Computed values

| crystal | symmetry | system | theory | remark | lowest optical phonon at the zone centre (negative if imaginary) [cm⁻¹] |
|---|---|---|---|---|---|
| NiSi2V2 | P4/mbm | - | SevenNet-0 (machine-learned potential) | - | 127.6 |
| Gd2NBi | P4/nmm | - | SevenNet-l3i5 (machine-learned potential) | - | 34.70 |
| C6H13ClN2 | Cmc21 | at 3 GPa | MACE-MPA-0+D3(BJ) (machine-learned potential) | doubtful: it relaxed to a cell whose proportions differ from the given one's by over 8% | -140.3 |
| Hg2PoTe | P4/mmm | +2% uniaxial strain along [110] | PET-MAD-S 1.6 (machine-learned potential) | - | 22.76 |
| Cu4LiAl | C2/m | - | PBEsol | - | 123.8 |
| Ba3Mg2Cu2As4 | P-3m1 | - | PBEsol | - | 47.72 |
| ZrNbGe | P4/nmm | - | MACE-MPA-0 (machine-learned potential) | - | 99.83 |
| BSnTaZr | P3m1 | - | PET-MAD-S 1.6 (machine-learned potential) | - | 34.49 |